Calculated properties

crystal & symmetry & case & functional & remark & result \\
\hline
rutile titanium(IV) oxide & - & substitutional Ir impurity at the Ti site, net spin 2 μB at charge +3 and 3 μB at charge +2 & r2SCAN + one-dimensional multiphonon theory with HSE06 coupling & the spin is unsure; the carrier changes its orbital on the way; depends on the cell's size; the host also self-traps holes; from an extrapolated curve; other routes probably dominate; such values missed their lab check badly, and real capture can be far faster & direct NMP hole capture cross section, 300 K, charge state +2 8.3e-22 cm² \\
diamond (carbon) & - & Nb substitutional, net spin 1 μB at charge 0 and 2 μB at charge -1 & r2SCAN & such energies were too low in their lab check & vertical photoluminescence energy for electron capture at charge 0 1.22 eV; vertical excitation energy from the defect level to the CBM, initial charge state -1 1.32 eV; vertical emission energy for radiative capture of a hole by the defect in charge state -1 3.04 eV; vertical excitation energy from the VBM to the defect level, initial charge state 0 3.13 eV \\
h-boron nitride & P6₃/mmc & defect pair of a substitutional Si impurity at the B site and a B vacancy, at the measured lattice, charge -1, spin 1/2, about C1 symmetry, nucleus: N with 3 B at 1.44 to 1.47 Å, 2.44 Å from the atom with the most spin & HSE06 & - & PAW-sphere p spin population of the atom 0.022 electrons \\
the reaction Si3H8* → SiH3SiH2SiH2* + H* on Co/Si-terminated CoSi(100) precovered with 3.2 Me-amd per nm² & - & 1.56 nm² cell, Me-amd: N,N'-dimethylacetamidinate & harmonic transition-state theory on r2SCAN+rVV10//rev-vdW-DF2 & the same calculation in rev-vdW-DF2 missed its lab check on clean surfaces' barriers; it may split as it lands; the layer has a lower arrangement that the search missed; the slab's lower magnetic state isn't used & log10 k_f(200 °C) in s⁻¹ 7.9; log10 k_f(300 °C) in s⁻¹ 8.8; log10 k_f(400 °C) in s⁻¹ 9.4 \\
ordered InAs₀.₂₅P₀.₇₅ & P4̄3m & Mn at an interstitial site, an ordered alloy, with the pure elements as reservoirs & rev-vdW-DF2 with HSE06 band edges & a lower state may be missing; not checked against measurements & formation energy for E_F in the middle of the band gap 1.09 eV; ground-state defect charge for E_F − E_V = E_g/2 2 e \\
hydrolysis of the In–N bond in the InN cluster model InCl₂(H₂O)-NHIn(OH)₂(H₂O) by H2O in aqueous solution & - & 3 further explicit waters, in pure water, hydrolysis & ωB97M-V/SMD//B3LYP-D4 & this method missed its lab check; the change with temperature is unreliable; the metal has fewer neighbors than in many solids, so may react far more easily than its film; the metal may hold too few waters; ωB97M-V's barriers on metals are below measured ones; forms with a further bridge, which can be much lower, were left out & Δ‡G at 80 °C (greatest increase from the reactants or any preceding local minimum) 58.8 kJ mol⁻¹; log₁₀(k_TST/s⁻¹) per bond (pure H₂O, 80 °C) 4.2; Δ‡G at 160 °C (greatest increase from the reactants or any preceding local minimum) 57.4 kJ mol⁻¹; log₁₀(k_TST/s⁻¹) per bond (pure H₂O, 160 °C) 6.0 \\
O absorbed interstitially just under the Si-terminated PtSi(011) surface & - & axes b < a < c, the most weakly bound atom of an adsorbed layer of 5.1 O atoms/nm² (4 per cell), with the others left on the surface, most stable site 2.37 to 4.73 Å deep & rev-vdW-DF2 & the layer reconstructs the surface, and other reconstructions may be lower; a host atom moved far off its site & smallest of the three oxygen vibration frequencies in the rigid-lattice approximation 319 1/cm; frequency ν of the second stiffest of the three localized O modes with the host held fixed 383 1/cm; largest of the three oxygen vibration frequencies in the rigid-lattice approximation 572 1/cm \\
a-ZnSnO₃ & - & one H2O molecule, at one cell's bottleneck, in a ring of 3 Sn, 2 Zn and 5 O atoms, centred 1.67 Å from the nearest atom of the undisturbed glass, closest contact H to O 1.27 Å & r2SCAN+rVV10 & a learned potential made the glass; bonds of the glass change; for the intact gas, which may also react with the glass & jump length across the barrier 2.7 Å; maximum net host-atom displacement Δr_max for the jump 1.5 Å \\
hafnium(IV) oxide & Pca2₁ & defect pair of a native O interstitial and a native O interstitial, charge +1, spin 1/2, about C1 symmetry, nucleus: O with 1 O at 1.32 Å and 3 Hf at 2.15 to 2.80 Å, part of the defect, 1.32 Å from the atom with the most spin & r2SCAN on HSE06 geometries & this charge is never the stable one; the electron may be partly the host's own; in a test radical the isotropic part was over 25% off the all-electron value & isotropic ¹⁷O hyperfine constant A_iso -36.1 MHz; ¹⁷O anisotropic hfi parameter (A∥ − a)/2 -49.4 MHz \\
atomic Cl coadsorbed with 3.9 preadsorbed N atoms per nm² on Ir(111) & - & 1.03 nm² cell & r2SCAN+rVV10//rev-vdW-DF2 & the same calculation in rev-vdW-DF2 missed its lab check on clean surfaces & adsorption energy ΔE_ads (exothermic negative) -3.03 eV; change in adsorbate binding energy from the clean surface (positive = weakened, negative = strengthened) 0.37 eV \\
Si(100)-(2×1), with one NH2 and one H on each dimer, and every NH2 on the same side of the row & - & band of the C-C stretch of CH3 bonded to C (mixed with the N-C stretch of CH2 bonded to C and N; the lower in wavenumber of 2 such; 2 modes per cell) at the reacting site after the step N-H* + Hf(NEtMe)4 → N-Hf(NEtMe)3* + HNEtMe, 1.2 nm² cell & PBEsol & the product may have lower forms & average bond length for the stretching mode 1.526 Å \\
gas-phase dissociative electron attachment e⁻ + SiMe2(NHtBu) → SiMe2 + NHtBu⁻ & - & - & CCSD(T)//ωB97X-D3(BJ) & not checked against measurements & thermochemical threshold at 0 K 2.36 eV \\